Simulation summary

1. CaGeSb2 [#123]: DFT (r2SCAN) formation energy per atom -0.3 eV per atom
2. Mg2Zn2Mo5N9 [#160]: DFT (r2SCAN) density ρ 7.19 g cm⁻³, signed distance to the hull of all other phases (positive above) 41 meV atom⁻¹, cohesive energy per atom 5.01 eV per atom, density of states at the Fermi level 0.18 per eV per atom
3. YPbH2 [#194]: DFT (r2SCAN) volume per atom 17 A^3/atom
4. Y3Rh7Si2 [#166]: r2SCAN+rVV10 ħω_p (max) 3.12 eV, plasma frequency anisotropy ωp,max/ωp,mid 1.4
5. Zr5CuPb3 [#193]: DFT (r2SCAN) magnetic moment per atom 0.0 μB per atom
6. NOF [Pnma]: the Bethe-Salpeter equation (on r2SCAN's bands) BSE-calculated electron–hole binding energy of the lowest-lying spin-singlet exciton 4.139 eV, E(first bright exciton) − E(S1) 11 meV, total oscillator strength f_tot of the first bright exciton 0.14 per nm³, oscillator strength f of the lowest-energy bright exciton, maximized over light polarization 0.4 per nm³, lowest-exciton singlet-triplet energy gap ΔEST 841.7 meV
7. InOCl [#59]: HSE06 with spin-orbit coupling ΔEg (smallest vertical gap minus band gap, HSE06 with SOC) 0.27 eV, Eg(HSE06) − Eg(HSE06+SOC) 0.00 eV
8. CsPb7 [#166]: DFT (r2SCAN) signed spin polarisation of the current (majority +, minority −) 0.0 %, smallest principal plasma frequency 0.78 eV, largest principal value of the plasma frequency tensor 3.94 eV, resistivity × mean free path (ρλ) 29.4 10⁻¹⁶ Ω m², ρλ figure of merit along the optimum axis 20.5 10⁻¹⁶ Ω m², product of bulk resistivity and mean free path along the least favourable axis 223.9 10⁻¹⁶ Ω m²
9. HfMoB4 [P6/mmm]: DFT (r2SCAN) density ρ 9.47 g cm⁻³, signed distance to the hull of all other phases (positive above) 99 meV atom⁻¹, density of states at the Fermi level 0.35 per eV per atom
10. Zr3Ru3Sb2As [#189]: DFT (r2SCAN) calculated band gap Eg 0.0 eV
11. B2 ScPd: DFT (r2SCAN) intraband plasma energy at the r2SCAN level 6.77 eV, r2SCAN resistivity of a square wire of width 8 nm at 300 K 16.5 μΩ cm, electron-phonon resistivity at 77 K in the Ziman approximation 2.21 μΩ cm, phonon-limited (1/ρ)(dρ/dT) at T = 300 K from r2SCAN 0.35 % per K, Drude momentum relaxation time at T = 300 K calculated with r²SCAN 9.9 fs, ρ_max/ρ_min over crystal directions in r2SCAN 1
12. Ba2Cd [I4/mmm]: isotropic Eliashberg theory in PBEsol isotropic Eliashberg Tc 0.2 K
13. Cd3O(OH)4 [#164]: DD-r2SCANH with spin-orbit coupling Eg^dir − Eg (DD-r2SCANH) 0.00 eV
14. K3Ba3SbP2 [#189]: r2SCAN+rVV10 magnetic moment per atom 0.0 μB per atom
15. Ba3H4S5 [P-3m1]: HSE06+D3 volume per atom 25 A^3/atom
16. LiPdF2 [#194]: DFT (r2SCAN) formation energy per atom -2.1 eV per atom